Simulation summary

1. Nb$_{5}$AuBeAl (Fmmm, #69): r2SCAN meta-GGA volume 16.6 Å³/atom